Computed values

Within DFT-r2SCAN, Cd1 In4 P4 Se1 (space group R3m) is found to have a calculated energy band gap of 0.86 eV. Within HSE12, Lu2 Se3 (space group P2_1/m) is found to have an atomic volume of 25.1 Å³ per atom. Within PET-OMAD-S (machine-learned potential), NaGaTe2 (space group I4/mcm) (remark: without LO-TO splitting) is found to have a highest optical phonon frequency at Γ of 215 cm⁻¹. Within WC, Mg1 O3 Sb1 (space group R-3) is found to have a calculated direct band gap of 2.236 eV.